Computed values

| formula | symmetry | system | theory | remark | result |
|---|---|---|---|---|---|
| 4H-SiC | P63mc | Mg on Si's site next to Si on C's site, on the quasi-cubic site of C and the quasi-cubic site of Si, net spin 0 μB at charge 0 and 1 μB at charge -1 | HSE06 | such values missed their lab check | E(q = 0, Req of q = -1) − E(q = 0, Req of q = 0) 0.34 eV; Huang-Rhys parameter for charge state 0, from the relaxed geometry of charge state -1 7.1; effective vibrational energy ħΩ of the charge 0 state along the 0/-1 configuration coordinate 40 meV; E(q = -1, Req of q = 0) − E(q = -1, Req of q = -1) 0.38 eV; Huang-Rhys parameter for charge state -1, from the relaxed geometry of charge state 0 7.6; effective vibrational energy ħΩ of the charge -1 state along the 0/-1 configuration coordinate 42 meV |
| alpha-aluminum(III) oxide | R-3c | vacancy–nitrogen defect pair (VO–NO), total magnetic moment 0 μB for q = +3 and 1 μB for q = +2, metastable configuration at q = +2 | HISS | it has rearranged away from the named sites; a lower electronic state was found; such values missed their lab check | E(q = +3, Req of q = +2) − E(q = +3, Req of q = +3) 3.26 eV; E(q = +2, Req of q = +3) − E(q = +2, Req of q = +2) 4.97 eV |
| baddeleyite (zirconium(IV) oxide) | - | nitrogen interstitial defect (N_i), total magnetic moment 1 μB for q = +4 and 0 μB for q = +3, metastable configuration at q = +3 | HSE06 | one charge is never the lowest (negative U); from an extrapolated curve; such values missed their lab check | E(q = +4, Req of q = +3) − E(q = +4, Req of q = +4) 1.64 eV; Huang-Rhys parameter for charge state +4, from the relaxed geometry of charge state +3 32 |
| β-gallium sesquioxide | C2/m | vacancy–sulfur defect pair (VGa–SO), Ga site with 4 O neighbours at a mean 1.84 Å and O site with 3 Ga neighbours at a mean 1.87 Å, magnetic moment 0 μ_B at q = +3 and 1 μ_B at q = +2 | DD-r2SCAN | it has rearranged away from the named sites; the same atoms are lower as another defect; one charge is never the lowest (negative U); such values missed their lab check | E(q = +3, Req of q = +2) − E(q = +3, Req of q = +3) 1.71 eV |
| monoclinic HfO2 | P21/c | Sc on Hf's site next to a vacancy of O, on the O site with 4 Hf neighbours at a mean 2.20 Å, net spin 1 μB at charge 0 and 0 μB at charge -1, in a metastable form at charge 0 | HISS | such values missed their lab check | E(q = 0, Req of q = -1) − E(q = 0, Req of q = 0) 1.05 eV; Huang-Rhys parameter for charge state 0, from the relaxed geometry of charge state -1 31; effective vibrational energy ħΩ of the charge 0 state along the 0/-1 configuration coordinate 28 meV; E(q = -1, Req of q = 0) − E(q = -1, Req of q = -1) 1.04 eV; Huang-Rhys parameter for charge state -1, from the relaxed geometry of charge state 0 30; effective vibrational energy ħΩ of the charge -1 state along the 0/-1 configuration coordinate 29 meV |